Calculated properties

Formula, Symmetry, Method, Result
SrLa2Zn3, P4/mmm, r2SCAN, unscreened free-carrier plasma energy ħω_p 3.51 eV; smallest principal value of unscreened ħω_p 3.05 eV; lowest plasmon energy 11.53 eV; −ε′/ε″ (633 nm) 0.34; solar energy absorption of an opaque layer 37 %; visible light transmission (VLT) through a 10 nm film 26 %
AuZnBi, R-3m, r2SCAN+rVV10, unscreened free-carrier plasma energy ħω_p 7.55 eV; smallest principal value of unscreened ħω_p 6.24 eV; lowest plasmon energy 10.71 eV; −ε′/ε″ (633 nm) 0.76; solar energy absorption of an opaque layer 20 %; visible light transmission (VLT) through a 10 nm film 20 %
IrZn₂, I4/mmm, r2SCAN, unscreened free-carrier plasma energy ħω_p 5.78 eV; smallest principal value of unscreened ħω_p 5.48 eV; lowest plasmon energy 14.03 eV; −ε′/ε″ (633 nm) 0.09; solar energy absorption of an opaque layer 45 %; visible light transmission (VLT) through a 10 nm film 28 %
LaMg₅Ga₂, Immm, r2SCAN, unscreened free-carrier plasma energy ħω_p 3.97 eV; smallest principal value of unscreened ħω_p 3.71 eV; lowest plasmon energy 12.06 eV; −ε′/ε″ (633 nm) 0.25; solar energy absorption of an opaque layer 36 %; visible light transmission (VLT) through a 10 nm film 18 %
PdAu₈In₂, C2/m, r2SCAN, unscreened free-carrier plasma energy ħω_p 7.11 eV; smallest principal value of unscreened ħω_p 6.42 eV; −ε′/ε″ (633 nm) 1.0; solar energy absorption of an opaque layer 24 %; visible light transmission (VLT) through a 10 nm film 33 %; energy width ΔE of the hyperbolic window 0.00 eV
Ni5PdAl6, Cmmm, r2SCAN, unscreened free-carrier plasma energy ħω_p 6.78 eV; smallest principal value of unscreened ħω_p 6.72 eV; lowest plasmon energy 18.13 eV; solar energy absorption of an opaque layer 37 %; visible light transmission (VLT) through a 10 nm film 46 %; energy width ΔE of the hyperbolic window 0.00 eV
Au3InSn, Pmmn, r2SCAN, unscreened free-carrier plasma energy ħω_p 6.36 eV; smallest principal value of unscreened ħω_p 5.97 eV; lowest plasmon energy 9.83 eV; −ε′/ε″ (633 nm) 1.2; solar energy absorption of an opaque layer 22 %; visible light transmission (VLT) through a 10 nm film 23 %
La₃AsTe₂, Immm, r2SCAN+rVV10, unscreened free-carrier plasma energy ħω_p 4.06 eV; smallest principal value of unscreened ħω_p 3.42 eV; lowest plasmon energy 1.50 eV; width of the transparency window above the plasmon 0.00 eV; solar energy absorption of an opaque layer 60 %; visible light transmission (VLT) through a 10 nm film 68 %
Sr₃Ga₄Al₂, C2/m, r2SCAN, unscreened free-carrier plasma energy ħω_p 2.80 eV; smallest principal value of unscreened ħω_p 2.04 eV; lowest plasmon energy 12.11 eV; solar energy absorption of an opaque layer 46 %; visible light transmission (VLT) through a 10 nm film 18 %; energy width ΔE of the hyperbolic window 0.00 eV
La₄Ni₃C₅, C2/m, r2SCAN, unscreened free-carrier plasma energy ħω_p 2.06 eV; smallest principal value of unscreened ħω_p 1.35 eV; lowest plasmon energy 12.19 eV; solar energy absorption of an opaque layer 50 %; visible light transmission (VLT) through a 10 nm film 37 %; energy width ΔE of the hyperbolic window 0.00 eV
Sr₃Ni₂Ga₉, Immm, r2SCAN, unscreened free-carrier plasma energy ħω_p 3.63 eV; smallest principal value of unscreened ħω_p 2.65 eV; lowest plasmon energy 13.04 eV; −ε′/ε″ (633 nm) 0.03; solar energy absorption of an opaque layer 40 %; visible light transmission (VLT) through a 10 nm film 22 %
SrMg11Rh, C2/m, r2SCAN, unscreened free-carrier plasma energy ħω_p 4.06 eV; smallest principal value of unscreened ħω_p 3.64 eV; lowest plasmon energy 10.63 eV; −ε′/ε″ (633 nm) 1.1; solar energy absorption of an opaque layer 23 %; visible light transmission (VLT) through a 10 nm film 27 %
BaRh₂Zn₅, Immm, r2SCAN, unscreened free-carrier plasma energy ħω_p 4.34 eV; smallest principal value of unscreened ħω_p 3.41 eV; lowest plasmon energy 10.92 eV; −ε′/ε″ (633 nm) 0.67; solar energy absorption of an opaque layer 37 %; visible light transmission (VLT) through a 10 nm film 34 %
Sr₄Ir₂Ga₃, C2/m, r2SCAN, unscreened free-carrier plasma energy ħω_p 2.92 eV; smallest principal value of unscreened ħω_p 2.14 eV; lowest plasmon energy 11.10 eV; −ε′/ε″ (633 nm) 0.34; solar energy absorption of an opaque layer 47 %; visible light transmission (VLT) through a 10 nm film 42 %
Lu₂Os₂Si₂C, C2/m, r2SCAN, unscreened free-carrier plasma energy ħω_p 2.74 eV; smallest principal value of unscreened ħω_p 2.46 eV; lowest plasmon energy 19.60 eV; solar energy absorption of an opaque layer 53 %; visible light transmission (VLT) through a 10 nm film 30 %; energy width ΔE of the hyperbolic window 0.00 eV
BaPtIn₃, I4mm, r2SCAN, unscreened free-carrier plasma energy ħω_p 4.88 eV; smallest principal value of unscreened ħω_p 4.31 eV; lowest plasmon energy 10.57 eV; −ε′/ε″ (633 nm) 0.82; solar energy absorption of an opaque layer 37 %; visible light transmission (VLT) through a 10 nm film 37 %
Ca₂Pt₂O₇, Fd-3m, r2SCAN, unscreened free-carrier plasma energy ħω_p 1.41 eV; solar energy absorption of an opaque layer 73 %; visible light transmission (VLT) through a 10 nm film 83 %; ⟨ε2^inter⟩ (800–2500 nm) 9.4
ScMg₂ZrAg₂Au₂, P-4m2, r2SCAN, unscreened free-carrier plasma energy ħω_p 4.63 eV; smallest principal value of unscreened ħω_p 4.54 eV; lowest plasmon energy 11.61 eV; −ε′/ε″ (633 nm) 0.27; solar energy absorption of an opaque layer 40 %; visible light transmission (VLT) through a 10 nm film 39 %
SrAg₆Ga₄, P-6m2, r2SCAN, unscreened free-carrier plasma energy ħω_p 5.56 eV; smallest principal value of unscreened ħω_p 5.08 eV; lowest plasmon energy 10.04 eV; −ε′/ε″ (633 nm) 1.2; solar energy absorption of an opaque layer 24 %; visible light transmission (VLT) through a 10 nm film 30 %
Ba3Pd4Bi4, Immm, r2SCAN+rVV10, unscreened free-carrier plasma energy ħω_p 3.00 eV; smallest principal value of unscreened ħω_p 2.06 eV; lowest plasmon energy 10.85 eV; solar energy absorption of an opaque layer 53 %; visible light transmission (VLT) through a 10 nm film 49 %; energy width ΔE of the hyperbolic window 0.25 eV
BiHfTe, R-3m, r2SCAN+rVV10, unscreened free-carrier plasma energy ħω_p 4.13 eV; smallest principal value of unscreened ħω_p 1.89 eV; lowest plasmon energy 17.01 eV; −ε′/ε″ (633 nm) 0.13; solar energy absorption of an opaque layer 47 %; visible light transmission (VLT) through a 10 nm film 35 %
Pd5Ag2Sn, I4/mmm, r2SCAN, unscreened free-carrier plasma energy ħω_p 3.34 eV; −ε′/ε″ (633 nm) 0.49; solar energy absorption of an opaque layer 33 %; visible light transmission (VLT) through a 10 nm film 25 %; energy width ΔE of the hyperbolic window 0.00 eV; ⟨ε2^inter⟩ (800–2500 nm) 64
VFePt₆, P4/mmm, r2SCAN, unscreened free-carrier plasma energy ħω_p 4.07 eV; smallest principal value of unscreened ħω_p 3.19 eV; −ε′/ε″ (633 nm) 0.32; solar energy absorption of an opaque layer 33 %; visible light transmission (VLT) through a 10 nm film 12 %; energy width ΔE of the hyperbolic window 0.00 eV
Y₂Zn₇Ga, P-4m2, r2SCAN, unscreened free-carrier plasma energy ħω_p 5.86 eV; smallest principal value of unscreened ħω_p 5.40 eV; lowest plasmon energy 13.25 eV; −ε′/ε″ (633 nm) 0.23; solar energy absorption of an opaque layer 35 %; visible light transmission (VLT) through a 10 nm film 32 %
BaMgRuP, P4/nmm, r2SCAN+rVV10, unscreened free-carrier plasma energy ħω_p 3.77 eV; smallest principal value of unscreened ħω_p 1.31 eV; lowest plasmon energy 9.58 eV; −ε′/ε″ (633 nm) 0.23; solar energy absorption of an opaque layer 47 %; visible light transmission (VLT) through a 10 nm film 47 %
Y₂Al, Pnma, r2SCAN, unscreened free-carrier plasma energy ħω_p 2.32 eV; smallest principal value of unscreened ħω_p 2.07 eV; lowest plasmon energy 12.88 eV; −ε′/ε″ (633 nm) 0.06; solar energy absorption of an opaque layer 45 %; visible light transmission (VLT) through a 10 nm film 27 %
Mg₇In₆, R-3m, r2SCAN, unscreened free-carrier plasma energy ħω_p 6.77 eV; smallest principal value of unscreened ħω_p 6.60 eV; lowest plasmon energy 11.14 eV; −ε′/ε″ (633 nm) 2.5; solar energy absorption of an opaque layer 11 %; visible light transmission (VLT) through a 10 nm film 19 %
BaSrMgAl, F-43m, r2SCAN, unscreened free-carrier plasma energy ħω_p 3.62 eV; lowest plasmon energy 9.47 eV; −ε′/ε″ (633 nm) 0.22; solar energy absorption of an opaque layer 41 %; visible light transmission (VLT) through a 10 nm film 28 %; ⟨ε2^inter⟩ (800–2500 nm) 25
ScZr3C2Te2, P3m1, r2SCAN, unscreened free-carrier plasma energy ħω_p 2.95 eV; smallest principal value of unscreened ħω_p 1.87 eV; lowest plasmon energy 18.36 eV; solar energy absorption of an opaque layer 52 %; visible light transmission (VLT) through a 10 nm film 41 %; energy width ΔE of the hyperbolic window 0.00 eV
La4Cu5Sb8, P4mm, r2SCAN, unscreened free-carrier plasma energy ħω_p 4.42 eV; smallest principal value of unscreened ħω_p 0.53 eV; lowest plasmon energy 14.21 eV; solar energy absorption of an opaque layer 47 %; visible light transmission (VLT) through a 10 nm film 23 %; energy width ΔE of the hyperbolic window 0.66 eV
CaBi₂O₅, Cmcm, r2SCAN, unscreened free-carrier plasma energy ħω_p 2.96 eV; smallest principal value of unscreened ħω_p 0.69 eV; lowest plasmon energy 1.99 eV; interband threshold energy Eib 0.30 eV; width of the transparency window above the plasmon 0.31 eV; solar energy absorption of an opaque layer 69 %
L21 Ni₂NbSn, -, r2SCAN, unscreened free-carrier plasma energy ħω_p 4.42 eV; lowest plasmon energy 16.24 eV; solar energy absorption of an opaque layer 50 %; visible light transmission (VLT) through a 10 nm film 24 %; ⟨ε2^inter⟩ (800–2500 nm) 20